compound & symmetry & case & functional & result \\
\hline
Mo2V2S7Se & P1 & P substituting for S (site 1 of 7), 1 in 14 & HSE06+D3(BJ) & DOS within ~0.4 eV of E$_F$ 0.226 states/eV per atom \\
I$_5$In$_4$Rb & I4/m, #87 & (100)-oriented surface, 10.9 Å thick film & r²SCAN+SOC & electron affinity 2.56 eV \\